{"formula": "amorphous InGaZnO₄ (a-InGaZnO₄)", "case": "O atom (bonded to 2 Ga and 1 Zn; 2.94 Å from the defect) at an O vacancy (charge 0; the missing O was bonded to 1 Ga and 2 Zn; nearest metals Zn at 1.6 Å, Ga at 1.7 Å, Zn at 1.8 Å, Zn at 2.7 Å and Zn at 3.3 Å)", "xc": "r²SCAN", "remark": "such values missed their lab check; a learned potential made the glass", "quadrupole coupling C_Q of ¹⁷O [MHz]": 4.56, "field-gradient asymmetry η": 0.80}